{"compound": "amorphous InGaZnO4 with a low mass density of 5.53 g cm⁻³", "system": "O atom (bonded to 3 In; 3.34 Å from the defect) at interstitial H (charge -1; as a hydroxyl; nearest metals Ga at 2.3 Å, Zn at 2.6 Å, In at 2.8 Å, In at 2.8 Å and Zn at 2.9 Å)", "method": "r2SCAN", "remark": "such values missed their lab check; a learned potential made the glass; it may ionize in a larger cell; metals trap two of the electrons, and in HSE06 such forms are almost never as stable as charge +1; includes a lasting rearrangement of the glass", "quadrupole coupling C_Q of ¹⁷O [MHz]": 3.95, "field-gradient asymmetry η": 0.69}